[r2SCAN+rVV10] cadmium indate (CdIn2O4) in I41/amd, Cr_In, 1/8 substitution: total magnetization of the cell = 3 μB, maximum site-projected spin moment = 2.612 μB
[LDA] Pb5SSe2Te2 in Imm2: directionally averaged hole effective mass (harmonic mean) = 0.118 mₑ
[MACE-MPA-0 (machine-learned potential)] Au2CuAg5 in Pmm2: bulk elastic modulus = 95 GPa
[PBEsol] (10-10) GaNiZr surface in P-62m, 11.8 Å thick layer: work function = 3.9 eV
[r2SCAN+D3(BJ)] Hf2SiAsTe2 in P-4m2, sheet, 1 layer: mean nearest-neighbor separation = 2.778 Å, thickness d from the bottommost to the topmost atom = 6.852 Å, a-axis lattice constant = 3.702 Å
[r2SCAN+rVV10] (110) ZnPt5Co4 surface in P4/mmm, 3.8 Å thick layer: density of states N(E) averaged over approximately EF ± 0.2 eV = 0.786 states/eV per atom, spin polarisation of the electronic states near the Fermi level = -62.78 %, maximum site-projected spin moment = 2.282 μB
[HSE03+SOC] (110) GaRh2Ta surface in P4/mmm, 8.1 Å thick layer: work function = 4.6 eV
[PBEsol] tungsten diboride (WB2) in R-3m: density of states N(E) averaged over approximately EF ± 0.4 eV = 0.158 states/eV per atom
[SOGGA] Sn3Co4Mn4Ti4Ge in P-43m: volume = 13 Å³/atom
[SG4] In2Pt2Sr in P-1: density of states N(E) averaged over approximately EF ± 0.4 eV = 0.479 states/eV per atom
[r2SCAN] (110) CuScSrTe3 surface in Cmcm, 12.1 Å thick layer: surface energy per unit area = 0.5 J m⁻²
[HSE06] In6GaAs7 in I-4m2, Hg substituting for In (site 1 of 3), 1 in 12: substitutional energy = 1.5 eV
[LDA] CmAs in Fm-3m: net magnetization = 3.5 Bohr magnetons per atom
[PET-OMat-S (machine-learned potential)] PtRuW2 in I4/mmm: arithmetic mean of the Voigt and Reuss shear moduli = 156.2 GPa, modulus of elasticity (Hill average) = 399.1 GPa, single-crystal elastic constant C11 = 414.5 GPa, single-crystal elastic constant C12 = 279.1 GPa, single-crystal elastic constant C13 = 195.6 GPa, single-crystal elastic constant C33 = 519.1 GPa
[PBEsol] (11-20) TaHfCN surface in P3m1, 6.2 Å thick layer: surface energy per unit area = 3.4 J m⁻²
[optB88-vdW] (001) SnPd8Pt2 surface in C2/m, 17.8 Å thick layer: work function = 5.0 eV